[LDA] TaIr5 (space group Cmmm), (010) surface, 5.8 Å thick film: surface energy σ = 3.55 J m⁻²
[EAM (force field)] TiPd3 (space group I4/mmm), (100) surface, 5.8 Å thick film: surface energy σ = 1.56 J m⁻²
[HSE06] CdZn2S2Se (space group P63mc), (10-10) surface, 6.8 Å film: surface energy σ = 0.32 J m⁻²
[HSE06] MnFe2Ni3 (space group Amm2), (010) surface, 6.9 Å thick film (remark: doubtful: it includes the strain energy of another functional's geometry): surface energy σ = 1.67 J m⁻²
[r2SCAN+SOC] Y2ScN3 (space group Immm), (010) surface, 7.1 Å thick film: surface energy σ = 1.17 J m⁻²
[HISS] Nb6NiCu (space group I4/mmm), (100) surface, 4.6 Å film (remark: doubtful: it includes the strain energy of another functional's geometry): surface energy σ = 2.26 J m⁻²
[HSE06] Sc2Se (space group Pnma), (100) surface, 14.4 Å film (remark: doubtful: it includes the strain energy of another functional's geometry): surface energy σ = 0.86 J m⁻²
[MS0] CdHg4SSe4 (space group Imm2), (010) surface, 8.6 Å film (remark: doubtful: it includes the strain energy of another functional's geometry): surface energy σ = 0.17 J m⁻²